Simulation summary

r²SCAN-D4//ωB97X-D3(BJ) run on the gas-phase dissociative electron attachment e⁻ + RuH2(PF3)4 → RuH2(PF3)3 + PF3⁻ (remark: not checked against measurements) finished: thermochemical threshold energy at 0 K = 2.16 eV
ωB97M-V//ωB97X-D3(BJ) run on gas-phase dissociative ionization e⁻ + tBuNH2 → NHtBu + H⁺ + 2 e⁻, parent molecule: tert-butylamine finished: thermochemical threshold energy at 0 K = 17.71 eV
r²SCAN-D4//ωB97X-D3(BJ) run on the gas-phase dissociative electron attachment e⁻ + SiH3(NH2) → SiH2(NH2) + H⁻ (remark: not checked against measurements) finished: thermochemical threshold energy at 0 K = 2.95 eV
B2GP-PLYP-D3(BJ)//ωB97X-D3(BJ) run on gas-phase dissociative ionization e⁻ + GeH3(tBu) → GeH2(tBu)⁺ + H + 2 e⁻ (remark: not checked against measurements) finished: thermochemical threshold energy at 0 K = 10.49 eV